Simulation summary

[PBEsol] Ti2WAl9 in P4/mmm, uniaxial strain ∥ [001]: -2.4%, transverse dimensions constant: DOS within ~0.4 eV of EF = 0.594 states/eV per atom
[LDA (VWN)] TaNbC2 in P-6: DOS within ~0.4 eV of EF = 0.592 states/eV per atom
[SCAN] MgNi4S6 in R-3, -1.5% axial strain in the [0001] direction: DOS within ~0.4 eV of EF = 0.574 states/eV per atom
[revTPSS] CuMnSb in I-4m2, -4.5% uniaxial strain along [100], other dimensions held: DOS within ~0.4 eV of EF = 0.371 states/eV per atom, maximum atom-resolved spin moment = 3.806 μB [lab value: unstrained CuMnSb (cubic, F-43m): ordered moment 3.9 μB (for Mn, 4.2 K)]